{"compound": "amorphous HfO2 surface with an OH density of 6.7 nm⁻²", "system": "reaction O-[C6H12BO2]* + Hf(NMe2)4 → O-Hf(NMe2)3* + [C6H12BO2]NMe2 (Hf(NMe2)4 = tetrakis(dimethylamido)hafnium) at a full inhibitor layer of pinacolborane (bound by HBpin + H* → BC6H12O2* + H2; 3.3 per nm²), cell footprint 1.19 nm², gas pressure set to 10 Pa", "method": "transition-state theory on r2SCAN+rVV10", "remark": "not checked against measurements; from a constrained structure, not a true saddle; one patch of a glass that a learned potential made; with estimated vibrations", "log10 of the prefactor of the reaction from the adsorbed state in s⁻¹ (250 °C)": 7.5, "log10 of the rate constant of the reaction from the adsorbed state in s⁻¹ (250 °C)": -56.6}